* Rb2MnCu2Te4 (C2/m), (110) surface, 7.6 Å film: HSE06 net spin moment 0.33 μ_B/atom
* MoCrMnAl (F-43m): mBEEF (remark: doubtful) net spin moment 0.51 μ_B/atom
* TaNbFe2Co2Ga2 (P-4m2): GAM net spin moment 0.25 μ_B/atom
* double perovskite La2ZnIrO6, (010) facet, t_film = 8.6 Å: vdW-DF-C09 net spin moment 0.10 μ_B/atom
* Ni4CoAu2In3 (Pm): r2SCAN net spin moment 0.21 μ_B/atom
* VCo3Ni4 (I4/mmm), (100) facet, t_film = 5.2 Å: PBEsol (remark: doubtful) net spin moment 0.67 μ_B/atom
* Pt2NiZn (I4/mmm), (100) facet, t_film = 9.7 Å: TM net spin moment 0.27 μ_B/atom
* RbGeVCl6 (P312): HLE16 net spin moment 0.22 μ_B/atom
* CuNiCo6Al4 (I4/mmm): PBEsol+SOC net spin moment 0.25 μ_B/atom
* CrWCN (P3m1), (11-20) surface, 4.2 Å film: r2SCAN net spin moment 0.30 μ_B/atom
* Nb4VSn2 (R-3m), (0001) facet, t_film = 13.1 Å: HSE06 net spin moment 0.07 μ_B/atom
* CoTeBr (Pmmn), sheet, 1 layer: rVV10 net spin moment 0.04 μ_B/atom
* FrVTe2 (C2/c), (100) facet, t_film = 11.3 Å: HSE06 net spin moment 0.50 μ_B/atom
* MnSbSe2Br (Pnma), (010) facet, t_film = 7.9 Å: HSE06 (remark: not the ground state) net spin moment 1.00 μ_B/atom
* Fe5GaSn2 (Cmmm): PBEsol net spin moment 1.23 μ_B/atom
* CrRh4, (110) thin film, film thickness ~13 Å, {210}-oriented with respect to the parent cubic axes, Cu in place of the outermost Rh: PBEsol net spin moment 0.34 μ_B/atom